Simulation summary

Within DFT (r2SCAN), F replacing O next to Ba replacing Hf in monoclinic HfO2 [P21/c] (3-coordinate O site, mean O–Hf bond length 2.08 Å, spin-only moments 1 μB (charge -2) and 0 μB (charge -3)) (remark: it has rearranged away from the named sites; one charge is never the lowest (negative U); one charge would lose its carrier to a band; such energies were too low in their lab check) is found to have a vertical optical transition energy for electron ionization at q = -3 of 0.68 eV. Within DFT (r2SCAN), Cu replacing La in A-type La2O3 (total magnetic moment 1 μB for q = +1 and 0 μB for q = 0) (remark: it has rearranged away from the named sites; the same atoms are lower as another defect; the host also self-traps holes; such energies were too low in their lab check) is found to have a vertical photoionization energy for hole emission from charge state +1 of 0.68 eV. Within hybrid DFT (HSE06), C replacing O in rutile SnO2 (M_tot = 1 μ_B at q = +5, M_tot = 0 μ_B at q = +4, metastable state at q = +4) (remark: it has rearranged away from the named sites; one charge is never the lowest (negative U); the same atoms are lower as another defect; an unsure charge correction; such energies were too low in their lab check) is found to have a vertical optical transition energy for electron ionization at q = +4 of 2.55 eV and an E_em for hole capture at q = +4 (vertical, if radiative) of 0.31 eV. Within DD-r2SCAN, vanadium (V, which isn't a vacancy) on Ga's site in zinc-blende GaSb [F-43m] (net spin 2 μB at charge 0 and 3 μB at charge -1) (remark: such values missed their lab check) is found to have a vertical optical transition energy for electron ionization at q = -1 of 0.27 eV, an E_em for hole capture at q = -1 (vertical, if radiative) of 0.44 eV and a vertical photoionization energy for hole emission from charge state 0 of 0.69 eV. Within DFT (r2SCAN), a H interstitial next to Mo replacing In in bixbyite In2O3 [Ia-3] (6-coordinate In site, mean In–O bond length 2.19 Å, spin-only moments 1 μB (charge +3) and 2 μB (charge +2)) (remark: the pair isn't bound at some charges; such energies were too low in their lab check) is found to have a vertical optical transition energy for electron ionization at q = +2 of 1.17 eV. Hf replacing Mg in MgO (magnesium oxide) (total magnetic moment 1 μB for q = +1 and 2 μB for q = 0) was studied in DD-r2SCAN (remark: such values missed their lab check), where its vertical optical transition energy for electron ionization at q = 0 equals 2.42 eV and its E_em for hole capture at q = 0 (vertical, if radiative) equals 6.20 eV. Hg replacing Ti in rutile TiO2 [P42/mnm] (M_tot = 0 μ_B at q = 0, M_tot = 1 μ_B at q = -1, metastable state at q = -1) was studied in DFT (r2SCAN) (remark: one charge is never the lowest (negative U); one charge would lose its carrier to a band; depends on the cell's size; such energies were too low in their lab check), where its vertical optical transition energy for electron ionization at q = -1 equals 0.20 eV. A H interstitial next to Ga replacing Al in alpha-Al2O3 (M_tot = 0 μ_B at q = +1, M_tot = 1 μ_B at q = 0, metastable state at q = 0) was studied in HISS (remark: one charge is never the lowest (negative U); such values missed their lab check), where its vertical optical transition energy for electron ionization at q = 0 equals 3.79 eV and its E_em for hole capture at q = 0 (vertical, if radiative) equals 5.66 eV.